Q: What does LAK on r2SCAN geometries give for an O atom (bonded to 1 In, 2 Ga and 1 Zn; 3.11 Å from the defect) at an O vacancy (charge 0; the missing O was bonded to 2 In and 1 Ga; nearest metals Ga at 1.5 Å, In at 1.8 Å, In at 2.4 Å, Zn at 3.2 Å and Zn at 3.2 Å) in amorphous InGaZnO4 (cooled at 3 K/ps) (remark: such values missed their lab check; a learned potential made the glass)?
A: The C_Q (e²qQ/h) of ¹⁷O is 1.30 MHz.